First-principles data

Task: estimate the PET-OMAD-S (machine-learned potential) result for Al5InSb6 (space group P3m1) (keeping the InGa5Sb6 lattice) (remark: without LO-TO splitting).
Answer: highest zone-center phonon frequency 320 cm⁻¹

Q: What does GGA-PBEsol give for FeB-type TiB (remark: without LO-TO splitting)?
A: The highest zone-center phonon frequency is 787 cm⁻¹.